Simulation summary

1. gaseous WOF4, name: tetrafluorooxotungsten: binary-encounter-Bethe (BEB) theory on G0W0 levels//ωB97X-D3(BJ) (remark: not checked against measurements) electron-impact ionization rate coefficient (Maxwellian electrons, kT = 2 eV) 2.4e-17 m³/s, electron-impact ionization rate coefficient (Maxwellian electrons, kT = 3 eV) 4.2e-16 m³/s, electron-impact ionization rate coefficient (Maxwellian electrons, kT = 5 eV) 5e-15 m³/s, electron-impact ionization rate coefficient (Maxwellian electrons, kT = 10 eV) 4.1e-14 m³/s